interstitial H in amorphous In-Ga-Sn oxide (In:Ga:Sn = 4:1:1) / DD-PBE0 (remark: a learned potential made the glass; not checked against measurements) / standard deviation across defect sites of the +1/-1 thermodynamic transition level (non-hydride configurations excluded at charge -1): 0.26 eV